Ti$_{2}$TaRu$_{6}$Al$_{3}$ (10$\bar{1}$0) (P$\bar{3}$m1, No. 164), 3.7-Å-thick slab by DFT-r2SCAN → electron work function 4.3 eV
Co2Al3 (R-3m), (10-11) surface, 4.7 Å film by DFT (LDA) → electron work function 4.1 eV
NbPdGa (I4mm), (110) surface, 12.3 Å film by DFT-r2SCAN → electron work function 4.3 eV
SrMgGa4 (P-6m2), (11-20) surface, 4.4 Å film by DFT-PBEsol → electron work function 3.7 eV
La5P4Sb (C2/m), (100) surface, 12.4 Å film by DFT-PBEsol → electron work function 2.8 eV
Sc$_{2}$AgGa$_{2}$ (1 0 0) (P4/mbm, No. 127), 10.1-Å-thick slab by DFT-PBEsol → electron work function 3.7 eV
PdAgSn$_{2}$, (11-20) film, with a thickness of about 10 Å by optB88-vdW → electron work function 4.6 eV
Zr$_{3}$AlN, (110) film, with a thickness of about 10 Å by DFT-r2SCAN → electron work function 3.3 eV
PtSe3TeV (Pm), two-dimensional (2D) nanosheet, N = 2 layers by TM (remark: doubtful) → electron work function 5.2 eV
Sc$_{2}$AuAl$_{3}$ (10$\bar{1}$0) (P6$_{3}$/mmc, No. 194), 4.6-Å-thick slab by DFT-r2SCAN → electron work function 3.6 eV
ZrIn3, (100) film, about 11 Å thick, with Pb for the outermost In by WC → electron work function 3.8 eV
La3Ni4Ga2 (C2/m), (010) surface, 4.2 Å film by vdW-DF2 → electron work function 3.2 eV
Ni3Cu2Ga (Cmmm), (100) surface, 5.5 Å film by DFT (LDA) → electron work function 5.0 eV
Ba$_{2}$Ag (10$\bar{1}$0) (P$\bar{3}$m1, No. 164), 8.2-Å-thick slab by DFT-PBEsol → electron work function 2.3 eV
La$_{3}$AuAg$_{3}$ (1 0 0) (Imm2, No. 44), 9.3-Å-thick slab by vdW-DF-cx → electron work function 2.5 eV
TiCoGe$_{2}$ (1 0 0) (P4/nmm, No. 129), 5.5-Å-thick slab by DFT-r2SCAN → electron work function 4.4 eV
TiCo (Pnma), (010) surface, 6.1 Å film by DFT-PBEsol → electron work function 4.5 eV
Cu$_{2}$AlTeSe$_{2}$ (1 0 0) (Cmc2$_{1}$, No. 36), 5.9-Å-thick slab by DFT-PBEsol → electron work function 5.5 eV
La2HfZrPt2 (Ibam), (001) surface, 9.3 Å film by v2-sregTM → electron work function 3.1 eV
NbPd (P4/mmm), (110) surface, 5.9 Å film by DFT-PBEsol → electron work function 4.4 eV
Ni5Al3 (Pbam), (100) surface, 4.9 Å film by DFT-r2SCAN → electron work function 4.5 eV
Ba6Pd2Zn, (11-20) film, about 8 Å thick (on the ordered crystal's own axes), with Sr for the outermost Ba by DFT-PBEsol → electron work function 2.4 eV
Sr5Mg (P-62m), (10-10) surface, 18.2 Å film by TM → electron work function 2.6 eV
NbV2Ga2, (001) film, about 10 Å thick ({110} on the underlying tetragonal axes) by DFT-PBEsol → electron work function 3.6 eV